Fm-3m Cu(100) grown on C2/c MgGeO3(110), fit 2 | r2SCAN+rVV10 | shortest distance across: 1.99 Å | interface dipole: 0.344 eV
Fm-3m LaH2(110) grown on P21/c La2SiO5(010) | r2SCAN+rVV10 (remark: this method failed a lab check: work of separation) | work of separation: 0.844 J/m²
Fm-3m NdTe(100) deposited on P42/mnm FeGa3(001) | r2SCAN+rVV10 with HSE06 band edges (remark: this method failed a lab check: a barrier's change between two metals on one substrate; 4f levels left out) | electron barrier: 0.557 eV | hole barrier: 0.364 eV
bilayer VOF3 | r2SCAN+rVV10 | work of separation: 0.231 J/m² | shear stiffness: 37.6 GPa/nm | gap between the layers' outermost nuclei: 1.02 Å